Computed values

At the LDA on r²SCAN+rVV10 geometries level, a Pca2_1 Hf0.5Zr0.5O2 (011) slab in vacuum (8 cation layers) (3 HF adsorbed for every 37 Å² of each face, alternately stacked Hf and Zr planes, polar direction parallel to c) (remark: not checked against measurements; sensitive to the arrangement of H) shows a vacuum level offset ΔE_vac (positive polar face minus negative polar face) of -1.35 eV.
According to HSE06 on r²SCAN+rVV10 geometries, a Pca2_1 HfO2 (101) slab in vacuum (8 cation layers) (polar axis ∥ c, biaxial strain ε = +1.5%, uncapped) (remark: not checked against measurements; it may have no barrier to the lower form; only metastable) has a vacuum level offset ΔE_vac (positive polar face minus negative polar face) of -2.23 eV.
According to PBEsol on r²SCAN+rVV10 geometries, a Pca2_1 ZrO2 (011) slab in vacuum (7 cation layers) (uncapped clean surfaces, c-axis polar) (remark: not checked against measurements; it may have no barrier to the lower form; only metastable) has a vacuum level offset ΔE_vac (positive polar face minus negative polar face) of -1.48 eV.